First-principles data

Compound	System	Functional	Remark	Result
a free-standing (101) film of 8 cation layers cut from polar orthorhombic (Pca21) HfO2	polar axis c, with 1 HF taken up on each face per 36 Å² cell	r²SCAN on r²SCAN+rVV10 geometries	not checked against measurements; includes the effect of the field from its faces' net charge	excess energy per surface area (mean of both faces, relative to the crystal and free HF at 0 K) 0.767 J/m²; energy relative to the bulk monoclinic (P21/c) phase and free HF at 0 K 279.5 meV per cation; energy change from the bare film (per HF taken up, negative if favorable) -3.024 eV
atomic chlorine adsorbed as a layer on Ir(111)	slab area 1.03 × 10⁻¹⁴ cm² per cell	rev-vdW-DF2	-	work function (15.5 per nm²) 5.05 eV; mean Bader charge per adsorbate (15.5 per nm²) -0.17 e